Calculated properties

CsLaAsCl (R3m, #160)
functional: PBE0@PBE
computed energy band gap: 3.04 eV

In2GaAl4As7 (Imm2, #44)
functional: PBE
computed energy band gap: 0.54 eV

ScCu2GaO4 (P-3m1, #164), +1.5% biaxial strain parallel to (0001)
functional: HSE06
computed energy band gap: 2.20 eV

Ga2AlInO6 (R3), -3% biaxial strain in the (0001) plane, other dimensions held
functional: HSE06@PBE
computed energy band gap: 4.61 eV

Cr5VC4 (P-3m1, #164)
functional: PBE
computed energy band gap: 0.00 eV

TiSi2C3 (P3m1, #156)
functional: PBE0
computed energy band gap: 2.74 eV

SnSi2O6 (C222, #21)
functional: HSE06
computed energy band gap: 4.99 eV

tetragonal HfO2, +1% biaxial strain parallel to (001)
functional: GW (G0W0 from LDA)
computed energy band gap: 6.36 eV
measured: unstrained HfO2 (phase not stated): band gap 5.5 eV (approximate)

Ge5C3 (Cm, #8), -1.5% biaxial strain parallel to (001)
functional: LDA
computed energy band gap: 0.00 eV

InGaAlN3 (P3m1, #156), +2.4% axial strain along [0001] at fixed cross-section
functional: PBE
computed energy band gap: 0.65 eV

In3Ga2AlP6 (P3m1, #156), +2.4% biaxial strain parallel to (0001)
functional: HSE06@PBE
computed energy band gap: 1.33 eV

TiGeSi (Fdd2, #43), -1.6% biaxial strain parallel to (001)
functional: PBEsol
computed energy band gap: 0.00 eV